Calculated properties

With r2SCAN, we obtain for Mg substituting for In in AuCu4In (space group F-43m) (1 in 4) an electronic DOS in a window of about ±0.4 eV centered on the Fermi energy of 0.325 states/eV per atom.

Calculations on substitutional antimony on the silicon site (next to 6 Ni, 1 Ru and 6 Si) in Ni3RuSi4 (space group R3) (1/16 substitution) with PBEsol yield an electronic DOS in a window of about ±0.4 eV centered on the Fermi energy of 0.321 states/eV per atom.

With PBEsol, we obtain for a neutral Mn vacancy (next to 6 Mn) in Nb3Mn8Si (space group P3m1) (36-atom cell) an electronic DOS in a window of about ±0.4 eV centered on the Fermi energy of 1.240 states/eV per atom, a near-EF spin polarization of 0.49 %, a net μ_spin per cell of 0.277 μ_B and a largest atomic spin magnetic moment of 0.315 μ_B.

With HSE06, we obtain for Zn5Co2La (space group Immm) an electronic DOS in a window of about ±0.4 eV centered on the Fermi energy of 0.427 states/eV per atom.

With HSE06, we obtain for substitutional aluminum on the platinum site in PtSi2 (space group Fm-3m) (1/16 substitution) an electronic DOS in a window of about ±0.4 eV centered on the Fermi energy of 0.235 states/eV per atom.

With r2SCAN+D3(BJ)-ATM, we obtain for a neutral interstitial hydrogen atom in Pd3PtSr2 (space group R-3m) (supercell of 24 atoms) an electronic DOS in a window of about ±0.4 eV centered on the Fermi energy of 0.422 states/eV per atom.

Calculations on Fe substituting for Co in ScCoSn4 (space group Fmmm) (1 in 4) with optB88-vdW yield an electronic DOS in a window of about ±0.4 eV centered on the Fermi energy of 0.596 states/eV per atom, a near-EF spin polarization of -4.00 %, a net μ_spin per cell of 0.636 μ_B and a largest atomic spin magnetic moment of 1.091 μ_B.

Calculations on Pd2BaSb2 (space group P4/nmm) with optB88-vdW yield an electronic DOS in a window of about ±0.4 eV centered on the Fermi energy of 0.519 states/eV per atom.

With vdW-DF2, we obtain for a neutral Cu vacancy (next to 10 Cu) in CaCu11Si (space group P-1) (26-atom cell) an electronic DOS in a window of about ±0.4 eV centered on the Fermi energy of 0.316 states/eV per atom.

With r2SCAN, we obtain for substitutional tantalum on the nickel site in β-nickel monoaluminide (1/16 substitution) an electronic DOS in a window of about ±0.4 eV centered on the Fermi energy of 0.514 states/eV per atom.

Calculations on Ir2Zr (space group Fd-3m) with PBEsol yield an electronic DOS in a window of about ±0.4 eV centered on the Fermi energy of 0.961 states/eV per atom.

With OFR2, we obtain for AlZn2Sr4Si5 (space group P-6m2) an electronic DOS in a window of about ±0.4 eV centered on the Fermi energy of 0.382 states/eV per atom.

Calculations on IrCaP (space group P213) with PBEsol yield an electronic DOS in a window of about ±0.4 eV centered on the Fermi energy of 0.250 states/eV per atom.

With r2SCAN, we obtain for Mo3Ti2Si4 (space group P21/c) an electronic DOS in a window of about ±0.4 eV centered on the Fermi energy of 0.649 states/eV per atom.

Calculations on substitutional zinc on the palladium site in Cu4Pd3 (space group R-3) (x_Zn = 8.33%) with r2SCAN (remark: doubtful: the average over energy may be far from the value at the Fermi level itself, and can even change the other way) yield an electronic DOS in a window of about ±0.4 eV centered on the Fermi energy of 0.321 states/eV per atom.

With MS0, we obtain for Ga2InTe4 (space group I-4) an electronic DOS in a window of about ±0.4 eV centered on the Fermi energy of 0.477 states/eV per atom.

Calculations on substitutional potassium on the cesium site in CsF2 (space group I4/mmm) (x_K = 20%) with r2SCAN+D3(BJ) yield an electronic DOS in a window of about ±0.4 eV centered on the Fermi energy of 0.625 states/eV per atom.

With MS1, we obtain for Pt2ScGe (space group Cmcm) an electronic DOS in a window of about ±0.4 eV centered on the Fermi energy of 0.287 states/eV per atom.

Calculations on a neutral Ge-on-Pt antisite in Ca2PtGe2 (space group C2/m) (30-atom cell) with HISS yield an electronic DOS in a window of about ±0.4 eV centered on the Fermi energy of 0.266 states/eV per atom.

Calculations on CsCl-type ruthenium aluminide with PBEsol (remark: doubtful) yield an electronic DOS in a window of about ±0.4 eV centered on the Fermi energy of 0.716 states/eV per atom.

Calculations on Nb substituting for Ta in TaCo2Cu (space group Fm-3m) (1 in 8) with r2SCAN yield an electronic DOS in a window of about ±0.4 eV centered on the Fermi energy of 0.444 states/eV per atom.

With HISS, we obtain for Mn substituting for Ti in D022 TiAl3 (space group I4/mmm) (1 in 9) an electronic DOS in a window of about ±0.4 eV centered on the Fermi energy of 0.311 states/eV per atom, a near-EF spin polarization of -9.56 % and a largest atomic spin magnetic moment of 3.782 μ_B.

With PBEsol, we obtain for Zr12HfMg3 (space group P4/mmm) an electronic DOS in a window of about ±0.4 eV centered on the Fermi energy of 1.092 states/eV per atom.

With PBEsol, we obtain for substitutional aluminum on the nickel site in Ni2Fe7 (space group P-3m1) (1/8 substitution) an electronic DOS in a window of about ±0.4 eV centered on the Fermi energy of 1.069 states/eV per atom, a near-EF spin polarization of -39.60 %, a net μ_spin per cell of 74.51 μ_B and a largest atomic spin magnetic moment of 2.667 μ_B.

With SCAN+rVV10, we obtain for substitutional phosphorus on the sulfur site in 2H-tantalum disulfide (space group P63/mmc) (1/16 substitution) (remark: doubtful: the cells may differ in a second way, such as a distortion that only some of them made, so their differences needn't come from the stated change) an electronic DOS in a window of about ±0.4 eV centered on the Fermi energy of 0.581 states/eV per atom.

Calculations on Cd substituting for Rh in WRh3 (space group P63/mmc) (1 in 18) with r2SCAN+rVV10 yield an electronic DOS in a window of about ±0.4 eV centered on the Fermi energy of 0.660 states/eV per atom.

With vdW-DF2, we obtain for PtTe (space group R-3m) an electronic DOS in a window of about ±0.4 eV centered on the Fermi energy of 0.465 states/eV per atom.

With BEEF-vdW, we obtain for ZrCo2Si2 (space group I4/mmm) an electronic DOS in a window of about ±0.4 eV centered on the Fermi energy of 0.593 states/eV per atom.

Calculations on neutral gold on the sodium site in In2AuNa3 (space group Fd-3m) (supercell of 24 atoms) with PBEsol yield an electronic DOS in a window of about ±0.4 eV centered on the Fermi energy of 0.334 states/eV per atom.

Calculations on neutral manganese on the magnesium site (next to 10 Mg and 2 Mn) in BiMnMg14 (space group P-6m2) (supercell of 32 atoms) with r2SCAN yield an electronic DOS in a window of about ±0.4 eV centered on the Fermi energy of 0.442 states/eV per atom, a near-EF spin polarization of -17.17 % and a largest atomic spin magnetic moment of 4.362 μ_B.

With optB88-vdW, we obtain for NbScAs (space group P4/nmm) an electronic DOS in a window of about ±0.4 eV centered on the Fermi energy of 0.668 states/eV per atom.

Calculations on ZnRh3 (space group P63/mmc) with r2SCAN yield an electronic DOS in a window of about ±0.4 eV centered on the Fermi energy of 1.164 states/eV per atom.